Simulation summary

DFT (PBE) run on GaIn2As3 (space group P3m1), point defect Ge(Ga) (site 1 of 2), site fraction 1/6 (remark: doubtful) finished: substitution energy = 0.86 eV
DFT (PBEsol) run on ZnMg2O3 (space group P-3m1), point defect N(O) (next to 3 Mg and 3 Zn), biaxially strained by +3% in the (0001) plane ({111} in cubic notation), substituted fraction 1/12 finished: substitution energy = 4.99 eV
DFT (PBEsol) run on Ga2NP (space group R3m), point defect C(P), site fraction 1/7 finished: substitution energy = 1.14 eV
r2SCAN+D3(BJ)-ATM run on ZrO2 (space group Pca21), N substituting for O (3-fold site), 1 in 16 (remark: doubtful: it includes the strain energy of another functional's geometry) finished: substitution energy = 5.28 eV
MACE-MPA-0 (machine-learned potential) run on RbReO4 (rubidium perrhenate) (space group C2/c), point defect Tc(Re), site fraction 1/4 finished: substitution energy = 1.24 eV
PBE+D3(BJ) run on NbW2S4Se2 (space group Cm), Br substituting for S (site 3 of 4), 1 in 12 finished: substitution energy = 0.57 eV
DFT (PBEsol) run on orthorhombic calcium dibromide, point defect Se(Br), site fraction 1/16 finished: substitution energy = 2.63 eV
DFT (PBE) run on MnMgTe2 (space group P-4m2), point defect Ca(Mg), site fraction 1/8 finished: substitution energy = -0.88 eV
PET-OMat-S+D3(BJ) (machine-learned potential) run on AgIrLa2Sb2 (space group R3m), point defect Pb(Ag), site fraction 1/4 finished: substitution energy = 1.55 eV
PET-OMat-S (machine-learned potential) run on Ni2GeSi (space group P21/m), point defect Zn(Si), site fraction 1/8 finished: substitution energy = 0.66 eV
DFT (PBEsol) run on GaAl2In3N6 (space group Cm), point defect C(N) (site 4 of 4), site fraction 1/24 finished: substitution energy = 3.76 eV
PBE+rVV10L run on LaYO3 (lanthanum yttriate) (space group P3m1), point defect Zr(Y), site fraction 1/6 (remark: doubtful: it includes the strain energy of another functional's geometry) finished: substitution energy = 2.21 eV
PBEsol+D3 run on Ga4As3Sb (space group R3m), Si substituting for As (site 2 of 3), 1 in 12 (remark: doubtful: it includes the strain energy of another functional's geometry) finished: substitution energy = 1.09 eV
DFT-LDA run on Ge3Si7 (space group Cm), B substituting for Si (site 2 of 7), 1 in 21 finished: substitution energy = 0.92 eV
DFT (PBE) run on SiGe (space group P-3m1), B substituting for Si (next to 4 Si), under -1.2% of biaxial strain in the (0001) plane, 1 in 16 finished: substitution energy = 0.50 eV
r2SCAN meta-GGA run on eta2-CuAl, point defect Ag(Cu) (site 3 of 3), site fraction 1/15 finished: substitution energy = 0.79 eV
PET-OMat-S (machine-learned potential) run on AgCuS (copper silver sulfide) (space group Cmcm), point defect Mn(Cu), (001)-oriented, in-plane biaxial strain of +1.5%, 1 of 8 sites doped finished: substitution energy = 0.20 eV
MACE-MPA-0 (machine-learned potential) run on AlGaN2 (space group R3m), point defect Sn(Ga), site fraction 1/7 finished: substitution energy = 1.77 eV
optB88-vdW run on Na2Pt (space group Cmcm), Ag substituting for Pt, under +1.5% of biaxial strain in the (10-10) plane, 1 in 8 (remark: doubtful: it includes the strain energy of another functional's geometry) finished: substitution energy = 0.05 eV
DFT (PBE) run on B4N3P (space group Cm), Si substituting for N (site 2 of 3), 1 in 12 finished: substitution energy = 4.63 eV
PET-OMat-S (machine-learned potential) run on Ba2AlTaO6 (barium aluminum tantalate) (space group P4/mmm), point defect Cd(Al), site fraction 1/4 finished: substitution energy = 4.57 eV
r2SCAN+D3(BJ)-ATM run on MoSSe (space group R3m), point defect Br(S), (0001) biaxial strain ε_∥ = -3% (ordered-cell indexing), 1 of 12 sublattice sites finished: substitution energy = 1.58 eV
r2SCAN meta-GGA run on NiCuAl4 (space group P3m1), Ge substituting for Al (next to 3 Ni), 1 in 16 finished: substitution energy = 0.67 eV
DFT (PBE) run on Al6Ni3Co2Ir (space group Fmmm), point defect Rh(Ni) (8-fold site), site fraction 1/6 finished: substitution energy = -0.78 eV
RPBE run on CsRb3Cl3I (space group Pm-3m), point defect Te(I), site fraction 1/4 (remark: doubtful: it includes the strain energy of another functional's geometry) finished: substitution energy = 2.68 eV
DFT (PBE) run on ZnMg5O6 (space group P2/m), point defect Al(Zn), site fraction 1/4 finished: substitution energy = -0.99 eV
r2SCAN meta-GGA run on cubic zinc monosulfide, point defect As(S), site fraction 1/16 finished: substitution energy = 2.82 eV
r2SCAN meta-GGA run on SnSi2 (space group I-4m2), point defect Bi(Sn), site fraction 1/10 finished: substitution energy = 1.28 eV
DFT (PBEsol) run on AlB2-type niobium diboride (space group P6/mmm), point defect Ta(Nb), (0001)-oriented, in-plane biaxial strain of +1.2%, 1 of 8 sites doped finished: substitution energy = 0.20 eV
PET-OMAD-S (machine-learned potential) run on 2H-tungsten(IV) telluride, point defect As(Te), site fraction 1/16 (remark: doubtful: it includes the strain energy of another functional's geometry) finished: substitution energy = 0.33 eV
PET-OMat-S (machine-learned potential) run on MoTaS4 (space group P-6m2), point defect In(Mo), site fraction 1/4 (remark: doubtful: it includes the strain energy of another functional's geometry) finished: substitution energy = 4.13 eV
PBE+D3(BJ) run on beta-indium(II) selenide (space group P63/mmc), point defect Sn(In), site fraction 1/16 finished: substitution energy = 1.01 eV